{"compound": "Li/In co-substituted wurtzite ZnO with cation-site fractions of 25% Li and 25% In", "system": "zero stress, one Zn24Li12In12O48 special quasirandom structure (SQS), single-domain", "method": "DFT-r2SCAN", "remark": "not checked against measurements", "stiffness tensor element c11 [GPa]": 144, "stiffness tensor element c12 [GPa]": 85, "stiffness tensor element c13 [GPa]": 77, "stiffness tensor element c33 [GPa]": 103, "stiffness tensor element c44 [GPa]": 37}
{"compound": "fragmentation of a free ReO molecule into Re⁺ + O⁻ by inelastic electron scattering", "method": "r²SCAN-D4//ωB97X-D3(BJ)", "remark": "not checked against measurements; a ground state's spin is unsure; lacks the spin-orbit correction", "thermochemical threshold at 0 K [eV]": 11.34}
{"compound": "gaseous ReI5", "system": "name: rhenium pentaiodide", "method": "ωB97M-V//ωB97X-D3(BJ)", "remark": "a ground state's spin is unsure; spin-contaminated", "energy of the optimised, rearranged cation relative to the vertically ionised molecule [eV]": -0.38}
{"compound": "Al(111) with 3.6 Cl per nm² on its terrace", "system": "etch step *AlCl2 + *Cl → AlCl3(g) (the Al is an adatom, and takes Cl from the terrace), 1.10 nm² cell", "method": "transition-state theory on r²SCAN+rVV10", "remark": "not checked against measurements; the products lie above the transition state", "log10 of the rate coefficient for barrier crossing in s⁻¹ at 25 °C": 10.6, "log10 of the rate coefficient for barrier crossing in s⁻¹ at 250 °C": 11.4, "log10 of the rate coefficient for barrier crossing in s⁻¹ at 600 °C": 11.9}
{"compound": "monoclinic ZrO2", "system": "Te_O defect, O site with 3 Zr ligands, mean bond length 2.09 Å, net spin moment 0 μB when the charge is +8 and 1 μB when it is +7", "method": "DFT-HSE06", "remark": "it has rearranged away from the named sites; one charge is never the lowest (negative U); an unsure charge correction; one vibration describes it poorly; the host also self-traps holes; such barriers missed their lab check, and real ones can be far lower", "classical barrier for hole capture at charge state +7 (configuration-coordinate diagram) [eV]": 0.04, "Marcus barrier height for hole trapping at the defect with charge +7 [eV]": 0.01}
{"compound": "pair of neutral Rb and Ru atoms in vacuum", "system": "zero of energy at infinitely separated atoms, lowest electronic state obtained", "method": "scalar-relativistic Hartree-Fock", "remark": "not checked against measurements", "pair interaction energy at an interatomic distance of 0.3 Å [eV]": 9941.4, "pair interaction energy at an interatomic distance of 0.35 Å [eV]": 6690.1, "pair interaction energy at an interatomic distance of 0.4 Å [eV]": 4749.6, "pair interaction energy at an interatomic distance of 0.45 Å [eV]": 3374.3, "pair interaction energy at an interatomic distance of 0.5 Å [eV]": 2409.4, "pair interaction energy at an interatomic distance of 0.6 Å [eV]": 1333.9}
{"compound": "InP", "system": "V_In-V_P pair, charge +1, spin 1/2, about Cs symmetry, nucleus: In with 4 P at 2.56 Å, 4.8 Å from the atom with the most spin", "method": "DD-PBE0 on HSE06 geometries", "remark": "the isotropic part lacks core polarization", "Fermi contact hyperfine parameter a of ¹¹⁵In [MHz]": -15.1, "b(¹¹⁵In) (A∥ = a + 2b) [MHz]": -0.34}
{"compound": "amorphous InGaZnO4 (cooled at 270 K/ps)", "system": "Zn atom (bonded to 4 O; 2.93 Å from the defect) at an O vacancy holding one H (charge +1; as H on metal; the missing O was bonded to 1 In and 3 Zn; nearest metals Zn at 1.9 Å, Zn at 2.3 Å, In at 2.6 Å, Zn at 2.9 Å and Ga at 3.2 Å)", "method": "HSE06 on r²SCAN geometries", "remark": "such values missed their lab check; a learned potential made the glass; includes a lasting rearrangement of the glass; the sign means little, as η is near 1", "nuclear quadrupole coupling constant C_Q of ⁶⁷Zn [MHz]": 24.5}
{"compound": "SiH3F(ads) → SiH2F(ads) + H(ads) on CoSi(100) with mixed Co/Si termination", "method": "harmonic transition-state theory on rev-vdW-DF2", "remark": "this method missed its lab check on barriers; it probably has a faster way to split", "lg(k_fwd/s⁻¹) at 200 °C": 11.7, "lg(k_fwd/s⁻¹) at 300 °C": 11.9, "lg(k_fwd/s⁻¹) at 400 °C": 12.0, "log10 of the site-normalized backward rate constant in s⁻¹ at unit coverages, 300 °C": 9.1, "log₁₀ of the surface reaction probability per collision from the gas phase at 300 °C": 0.0}
{"compound": "Hf(OiPr)4 adsorbed on amorphous SiO2 with 2.1 OSiMe3 and 2.1 OH per nm²", "system": "undissociated, 0.69 molecules/nm²", "method": "r²SCAN+rVV10", "remark": "one small patch, and a learned potential made the glass; the surface is metastable, as it has a lower form; at best metastable, as a reacted form is lower in r2SCAN+rVV10", "surface preparation energy (distortion to the adsorption geometry) [eV]": 0.41, "distortion energy of the adsorbate, E_dist,ads [eV]": 0.60, "adsorbate-slab interaction energy, excluding deformation energies [eV]": -2.10, "nonlocal vdW term of the adsorption energy [eV]": -1.20}
{"compound": "dissociation of Al(CH3CH(CH2)CH3)3Br* into Al(CH3CH(CH2)CH3)2Br* and CH3CH(CH2)CH3* on Al-terminated Al3Ti(110)", "method": "harmonic transition-state theory on RPBE//rev-vdW-DF2", "remark": "only an estimate, as no saddle converged", "lg(k_fwd/s⁻¹) at 200 °C": 5.1, "lg(k_fwd/s⁻¹) at 300 °C": 6.4, "lg(k_fwd/s⁻¹) at 400 °C": 7.3, "log10 of the site-normalized backward rate constant in s⁻¹ at unit coverages, 300 °C": 4.5}
{"compound": "the gas-phase dissociative ionization e⁻ + Si(NH2)(NMe2)2 → Si(NH2)(NMe2)⁺ + NMe2 + 2 e⁻", "method": "ωB97M-V//ωB97X-D3(BJ)", "remark": "not checked against measurements", "thermochemical threshold at 0 K [eV]": 9.68}
{"compound": "aqueous-phase oxidation of SiHF2-SiH3 (a model cluster for silicon) by HO2⁻ at the Si-Si bond", "system": "3 additional explicit water molecules, 1 M etchant, stepwise oxidation", "method": "LC-ωPBE-D3(BJ)/SMD//B3LYP-D4", "remark": "this method missed its lab check; no saddle was found, so a constrained structure stands in for it; in ωB97M-V/SMD it lies below a neighboring minimum, so is no barrier from that side", "G(TS1) − G(separated reactants) for Si–O formation at 25 °C [kJ/mol]": 15.7}
{"compound": "wurtzite GaN with Sc on 33.3% of the cation sites", "system": "(0001) film at +2% biaxial strain, one quasi-random Ga32Sc16N48 cell", "method": "r²SCAN+rVV10", "remark": "not checked against measurements", "electromechanical coupling coefficient k_t² [%]": 19.8}
{"compound": "MoCl4_ads on molybdenum (111)", "method": "r²SCAN+rVV10//rev-vdW-DF2", "remark": "the same calculation in rev-vdW-DF2 missed its lab check on binding energies; some starts fell apart, so it may be short-lived", "ΔG of adsorption at 200 °C and a pressure of 10 Pa, harmonic adsorbate model [eV]": -4.40, "ΔG of adsorption at 300 °C and a pressure of 10 Pa, harmonic adsorbate model [eV]": -4.12, "ΔG of adsorption at 400 °C and a pressure of 10 Pa, harmonic adsorbate model [eV]": -3.83}
{"compound": "GaN", "system": "Fe_Ga-Si_Ga pair, charge +1, C1 symmetry, local vibrational mode: the 2nd highest of 7", "method": "DFT-r2SCAN", "remark": "may lie within the host's longitudinal optical band", "²⁸Si→³⁰Si isotope shift of the harmonic frequency for the defect's Si atom [cm^-1]": -6.2}
{"compound": "bulk GaAs (F-43m) in which C substitutes for 6.25% of the As (N_C = 1.4×10²¹ cm⁻³)", "system": "periodically repeated neutral dopants, lattice constants fixed at the undoped r2SCAN values, no SOC", "method": "DFT-r2SCAN", "remark": "not checked against measurements", "Fermi energy measured down from the top of the valence band in the dopant-free host with as many holes and a uniform neutralizing background [eV]": 0.346}
{"compound": "monoclinic HfO2", "system": "C_O-W_Hf pair, charge 0, at a 3-fold site of O, C1 symmetry, local vibrational mode: the only one, mainly a stretch of W-C", "method": "HSE06 at r²SCAN's lattice", "remark": "its lab check passed, but had no case like this", "ν_harm [cm^-1]": 1145}
{"compound": "amorphous mixed oxide of indium, gallium and zinc in the atomic proportions 2:2:1", "system": "Ga atom (bonded to 4 O at 1.80 to 1.86 Å) (the lower in coupling of 2 such), pristine structure from quench run 2", "method": "DFT-r2SCAN", "remark": "such values missed their lab check; a learned potential made the glass; the sign means little, as η is near 1", "⁷¹Ga QCC (C_Q) [MHz]": -13.9, "EFG asymmetry parameter η": 0.98}
{"compound": "HfO2:Cd (Pca2₁, 3.12% cation-site substitution, 1.56% of O sites vacant for charge balance)", "system": "stress-free, one Hf31CdO63 SQS, monodomain, 1 = long axis, 3 = polarization direction with fluorite as the nonpolar reference", "method": "DFT-HSE06", "remark": "not checked against measurements", "e33 [C/m2]": -1.14, "e31 [C/m2]": -1.66, "e32 [C/m2]": -1.38, "e15 [C/m2]": -0.26, "e24 [C/m2]": 0.50}
{"compound": "a-In-Sn-Zn-O (In:Sn:Zn = 1:1:1) containing an H_i defect", "system": "hydroxyl O bridging Sn at 2.20 Å, Zn at 2.21 Å and In at 2.29 Å, 1.81 Å between H and the next-closest O, defect in the +1 state", "method": "DFT-r2SCAN", "remark": "a learned potential made the glass; this method's wavenumbers just missed their lab check", "harmonic O-H stretching frequency [cm^-1]": 3321, "O–H bond distance [Å]": 0.986, "Bader net charge on hydrogen [e]": 0.60}
{"compound": "crystalline SnF4", "space_group": "I4/mmm", "system": "etch reaction SnF4(s) + 3 CH4(g) → SnF(CH3)3(g) + 3 HF(g)", "method": "ωB97M-V//r²SCAN+rVV10", "remark": "only r2SCAN+rVV10 has a lab check's verdict", "energy change of the overall reaction per etched atom [eV]": 3.80}
{"compound": "clean GaAs(001)-β2(2×4)", "system": "reaction PH3(g) → PH2* + H* (dissociative adsorption; PH2 goes to the Ga atom and H to the As atom) at a threefold atom at the trench's edge and the dimer atom that it bears (bare Ga and bare As), 2.55 nm² cell", "method": "rev-vdW-DF2//r²SCAN+rVV10", "remark": "not checked against measurements", "adsorption energy prior to reaction, negative for binding [eV]": -0.66, "product energy referenced to the separated reactants [eV]": -0.56}
{"compound": "a-Al2O3 with F coverage of 7.2 nm⁻²", "system": "surface Al atom (bonded to F and 3 O; 1.6 Å below the adsorbate-free surface's top heavy atom) beside intact adsorbed NH3, surface coverage 0.90 nm⁻²", "method": "r²SCAN ΔSCF on r²SCAN+rVV10 geometries", "remark": "its lab check passed, but had no case like this; one small patch, and a learned potential made the glass; the surface is metastable, as it has a lower form; its calibration, in a metal, may not carry over; a bond of the surface opens", "Al 2p3/2 BE (vs. E_vac of the adsorbate-free surface, one-point calibration to experiment) [eV]": 81.08}